First-principles data

Q: What does PBEsol give for tetragonal BaMn$_2$Ge$_2$ [I4/mmm]?
A: The mean atomic volume is 20.2 Å^3/atom.

Task: estimate the r²SCAN result for orthorhombic LaNiGe$_2$ [Cmcm].
Answer: a 4.323 Å, b-axis lattice constant 16.88 Å, lattice constant c 4.236 Å, D$_{calc}$ 7.367 g/cm³, mean nearest-neighbor separation 2.576 Å and min. internuclear distance 2.358 Å